Simulation summary

crystal & space group & functional & result \\
\hline
tetragonal intermetallic Zr$_2$In$_5$ & P4/mbm, no. 127 & DFT (r2SCAN) & Bader volume averaged over Zr sites 17.4 Å³; Bader volume averaged over In sites 26.2 Å³ \\
trigonal AcCrPoO$_6$ & P-31c, no. 163 & DFT (r2SCAN) & paramagnetic Curie–Weiss temperature -368 K \\
orthorhombic rhodium palladium phosphide (RhPdP) & Pnma, no. 62 & DFT (r2SCAN) & dip position in the reflection spectrum 520 nm; reflectance at the local minimum of the reflection spectrum 45 % \\
Co2CrAl & Fm-3m & DFT (r2SCAN) & G-modulus 116 GPa; modulus of elasticity 295 GPa; Poisson's ratio ν 0.27; D$_{calc}$ 7.19 g cm⁻³; hydrostatic bulk modulus 216 GPa; universal anisotropy index (5G_V/G$_R$ + K$_V$/K$_R$ − 6) 1.2 \\
Sr3BiAs & Pmmn & r2SCAN+rVV10 shifted to the HSE06 gap & computed excess of the optical onset over the energy gap 0.16 eV; threshold energy for direct absorption of 10 per micrometer 1.91 eV; 589 nm absorption coefficient due to k-conserving transitions 20 per μm; ideal solar cell efficiency for a 0.5 μm thick absorber with direct absorption only 27.9 % \\
tetragonal intermetallic ScHfRhGa & P4mm, no. 99 & DFT (r2SCAN) & total DOS at the Fermi energy calculated with SOC 0.49 per eV per atom \\
orthorhombic SrCo$_2$AsN & Cmcm, no. 63 & DFT (r2SCAN) & n(Co 3d) per atom summed over filled states 7.7; barycentre of the filled part of the Co 3d band referenced to the Fermi energy -2.75 eV; n(As 4s) per atom summed over filled states 1.7; barycentre of the filled part of the As 4s band referenced to the Fermi energy -12.18 eV; n(As 4p) per atom summed over filled states 4.1; barycentre of the filled part of the As 4p band referenced to the Fermi energy -4.34 eV \\
monoclinic Dy$_4$O$_4$(BO$_3$)Cl & P2$_1$/c, no. 14 & DFT (r2SCAN) & size of the Cl NMR quadrupolar coupling C$_Q$ 6.48 MHz; max. NQR freq. (Cl) 3.28 MHz \\
tetragonal scandium iridium silicide (ScIrSi$_3$) & I4mm, no. 107 & DFT (r2SCAN) & CIE 1976 lightness 82; colour parameter a* -1; CIELAB b* -1; chroma C* 1 \\
Rh$_{2}$Si$_{2}$U & I4/mmm & DFT (r2SCAN) & n(U 6d) per atom summed over filled states 2.8; barycentre of the filled part of the U 6d band referenced to the Fermi energy -3.35 eV; n(U 5f) per atom summed over filled states 2.9; barycentre of the filled part of the U 5f band referenced to the Fermi energy -0.85 eV; n(Rh 4d) per atom summed over filled states 8.3; barycentre of the filled part of the Rh 4d band referenced to the Fermi energy -3.57 eV \\
TiPtZn2 & P21/m & DFT (r2SCAN) & unscreened Drude plasma energy 3.63 eV; minimum principal-axis bare plasma energy ħω_p,min 3.04 eV; lowest plasmon energy 13.67 eV; negative of the ratio of the real to the imaginary part of the permittivity at 633 nm 0.12; solar absorptance of an opaque sample 42 %; T$_{vis}$ of a 10 nm film 26 % \\
orthorhombic rubidium scandium fluoride (RbScF$_4$) & Cmcm, no. 63 & DFT (r2SCAN) & d$_{NN}$(Sc–F) 1.97 angstrom; d$_{NN}$(Rb–F) 2.81 angstrom \\